First-principles data

Ti2S (Pnma) | r2SCAN | average Bader volume of Ti: 12.3 Å^3 | average Bader volume of S: 19.1 Å^3
MgTi3Ir4 (R-3m) | r2SCAN | average Bader volume of Mg: 4.8 Å^3 | average Bader volume of Ti: 8.7 Å^3 | average Bader volume of Ir: 22.0 Å^3
Rh3CuIn2 (P4/mmm) | r2SCAN | average Bader volume of Rh: 17.0 Å^3 | average Bader volume of Cu: 11.2 Å^3 | average Bader volume of In: 14.4 Å^3
YMgSi3 (Cmcm) | r2SCAN | average Bader volume of Mg: 6.5 Å^3 | average Bader volume of Y: 15.8 Å^3 | average Bader volume of Si: 24.3 Å^3
Mg2CuIn2 (Ibam) | r2SCAN | average Bader volume of Mg: 9.9 Å^3 | average Bader volume of Cu: 21.4 Å^3 | average Bader volume of In: 32.0 Å^3
TiCuGa2 (P4/mmm) | r2SCAN | average Bader volume of Ti: 10.5 Å^3 | average Bader volume of Cu: 14.3 Å^3 | average Bader volume of Ga: 16.1 Å^3
Pt2ZnAl3 (Pmc21) | r2SCAN | average Bader volume of Pt: 29.2 Å^3 | average Bader volume of Zn: 12.8 Å^3 | average Bader volume of Al: 6.2 Å^3
Y2Zr3Ge4 (P21/c) | r2SCAN | average Bader volume of Y: 16.4 Å^3 | average Bader volume of Zr: 16.4 Å^3 | average Bader volume of Ge: 26.7 Å^3
SrPd4In2 (I4/mcm) | r2SCAN | average Bader volume of Sr: 19.7 Å^3 | average Bader volume of Pd: 20.5 Å^3 | average Bader volume of In: 20.0 Å^3
Au3Sn4 (C2/m) | r2SCAN | average Bader volume of Au: 24.6 Å^3 | average Bader volume of Sn: 23.5 Å^3
NaSmTiO4 (P4/nmm) | r2SCAN | average Bader volume of Na: 9.0 Å^3 | average Bader volume of Sm: 14.8 Å^3 | average Bader volume of Ti: 7.0 Å^3 | average Bader volume of O: 14.4 Å^3
ZnCoF5 (C2/c) | r2SCAN+U | average Bader volume of Zn: 8.7 Å^3 | average Bader volume of Co: 7.3 Å^3 | average Bader volume of F: 13.8 Å^3
V2GaN (P63/mmc) | r2SCAN | average Bader volume of V: 9.7 Å^3 | average Bader volume of Ga: 17.5 Å^3 | average Bader volume of N: 9.7 Å^3
HgInSeI (P3m1) | r2SCAN+rVV10 | average Bader volume of Hg: 30.9 Å^3 | average Bader volume of In: 23.0 Å^3 | average Bader volume of Se: 35.4 Å^3 | average Bader volume of I: 41.0 Å^3
BaCd2 (Imma) | r2SCAN | average Bader volume of Ba: 30.8 Å^3 | average Bader volume of Cd: 32.3 Å^3
Sc2AgZn2 (P4/mbm) | r2SCAN | average Bader volume of Sc: 12.2 Å^3 | average Bader volume of Ag: 25.6 Å^3 | average Bader volume of Zn: 21.3 Å^3
Nb6VCr (I4/mmm) | r2SCAN | average Bader volume of Nb: 17.7 Å^3 | average Bader volume of V: 13.7 Å^3 | average Bader volume of Cr: 15.4 Å^3
YAm6O12 (R-3) | r2SCAN | average Bader volume of Y: 12.7 Å^3 | average Bader volume of Am: 16.9 Å^3 | average Bader volume of O: 13.8 Å^3
Li2CeBr6 (P-31c) | r2SCAN+rVV10 | average Bader volume of Li: 3.9 Å^3 | average Bader volume of Ce: 18.5 Å^3 | average Bader volume of Br: 37.9 Å^3
K(O2)4 (P1) | r2SCAN+rVV10 | average Bader volume of K: 19.5 Å^3 | average Bader volume of O: 13.8 Å^3
C18H14Cl2PdS2 (P-1) | r2SCAN+rVV10 | average Bader volume of Pd: 18.1 Å^3 | average Bader volume of C: 11.4 Å^3 | average Bader volume of H: 6.5 Å^3 | average Bader volume of S: 19.2 Å^3 | average Bader volume of Cl: 31.6 Å^3
NbNiPd2 (Pmmn) | r2SCAN | average Bader volume of Nb: 12.7 Å^3 | average Bader volume of Ni: 12.3 Å^3 | average Bader volume of Pd: 16.1 Å^3
RbFeMo2O8 (P-3) | r2SCAN+U | average Bader volume of Rb: 25.6 Å^3 | average Bader volume of Fe: 7.4 Å^3 | average Bader volume of Mo: 11.5 Å^3 | average Bader volume of O: 17.9 Å^3
Sr2Pd5Ga5 (Pmmm) | r2SCAN | average Bader volume of Sr: 18.1 Å^3 | average Bader volume of Pd: 20.1 Å^3 | average Bader volume of Ga: 17.4 Å^3